Calculated properties

Task: estimate the r2SCAN+rVV10 result for recoil-free γ-ray resonance absorption by antimony-121 in Ag4Sb3Se8 (space group No. 166).
Answer: Sb isomer shift relative to InSb -5.65 mm/s, Sb quadrupole coupling constant -1.52 mm/s, Sb-site V_zz 3.47 ×10²¹ V/m² and electric field gradient asymmetry η at the antimony nucleus 0.07

Q: What does r2SCAN meta-GGA give for recoil-free γ-ray resonance absorption by antimony-121 in PbAgSbS3 (space group No. 14)?
A: The Sb isomer shift relative to InSb is -3.61 mm/s, the Sb quadrupole coupling constant is 11.25 mm/s, the Sb-site V_zz is -25.7 ×10²¹ V/m² and the electric field gradient asymmetry η at the antimony nucleus is 0.31.

Q: What does r2SCAN meta-GGA give for the 121Sb Mössbauer spectrum of DyNiSb (space group F-43m)?
A: The Sb isomer shift relative to InSb is 2.16 mm/s and the Sb quadrupole coupling constant is 0.00 mm/s.

Q: What does r2SCAN meta-GGA give for recoil-free γ-ray resonance absorption by antimony-121 in CuNi5Sb2 (space group No. 139)?
A: The Sb isomer shift relative to InSb is 2.91 mm/s, the Sb quadrupole coupling constant is -1.23 mm/s, the Sb-site V_zz is 2.82 ×10²¹ V/m² and the electric field gradient asymmetry η at the antimony nucleus is 0.83.